Calculated properties

We ran r2SCAN meta-GGA on GeHf2O8Zr in Pmm2, #25 and found that its directional harmonic mean hole mass ⟨1/mh*⟩⁻¹ is 3.215 m_e.

We ran PBE+D3(BJ) on MoSeTe in Pmma and found that its directional harmonic mean hole mass ⟨1/mh*⟩⁻¹ is 1.541 m_e.

When S2Se4Sn3 in R3, #146 is calculated with PBE+D3(BJ), the directional harmonic mean hole mass ⟨1/mh*⟩⁻¹ is 0.714 m_e.

When GeS4Se4Sn3 in P3m1, #156 is calculated with GLLB-SC, the directional harmonic mean hole mass ⟨1/mh*⟩⁻¹ is 0.649 m_e.

When Ba2SrCaTi4O12 in Imm2 is calculated with DFT-LDA, the directional harmonic mean hole mass ⟨1/mh*⟩⁻¹ is 1.153 m_e and the highest Γ-point phonon frequency of the simulation cell is 834.2 cm⁻¹.

When SnGeO4 in I-4m2 is calculated with r2SCAN meta-GGA, the directional harmonic mean hole mass ⟨1/mh*⟩⁻¹ is 2.957 m_e.

We ran rSCAN on AlCl3 in C2/m, #12 and found that its directional harmonic mean hole mass ⟨1/mh*⟩⁻¹ is 1.514 m_e.

We ran DFT (PBE) on AlGa2In3N6 in P31m, #157 and found that its directional harmonic mean hole mass ⟨1/mh*⟩⁻¹ is 0.221 m_e, its VRH shear modulus G is 71.27 GPa, its polycrystalline Young's modulus (Hill) is 183.3 GPa, its highest Γ-point phonon frequency of the simulation cell is 674.9 cm⁻¹, its energy relative to the composition-weighted average of InGaN2 and InAlN2 in their P3m1 forms is -1.272 meV/atom and its Voigt-Reuss-Hill Poisson ratio ν_VRH is 0.286.

When an ultrathin sheet of Ge2SeTe in Pmc21, #26 (thickness 1 layer) is calculated with vdW-DF-cx, the directional harmonic mean hole mass ⟨1/mh*⟩⁻¹ is 0.199 m_e.

We ran PW91 on TiSiN2O in Cc (remark: doubtful) and found that its directional harmonic mean hole mass ⟨1/mh*⟩⁻¹ is 2.123 m_e.

When HfO4Zr in Pban, #50 is calculated with vdW-DF-cx (remark: doubtful), the directional harmonic mean hole mass ⟨1/mh*⟩⁻¹ is 1.803 m_e.

We ran r2SCAN meta-GGA on HfMoO5 in Cm, #8 (remark: doubtful) and found that its directional harmonic mean hole mass ⟨1/mh*⟩⁻¹ is 1.606 m_e.

We ran r2SCAN+D3(BJ) on BiInS3 in Cm and found that its directional harmonic mean hole mass ⟨1/mh*⟩⁻¹ is 1.206 m_e.

We ran mBJ on GeMg3O8SiZn in P3m1, #156 (remark: doubtful) and found that its directional harmonic mean hole mass ⟨1/mh*⟩⁻¹ is 2.027 m_e.

We ran LAK on pyrochlore O7Y2Zr2 (remark: doubtful) and found that its directional harmonic mean hole mass ⟨1/mh*⟩⁻¹ is 1.276 m_e.

When Ga4AlP2As3 in R3m is calculated with DFT (PBE), the directional harmonic mean hole mass ⟨1/mh*⟩⁻¹ is 0.179 m_e.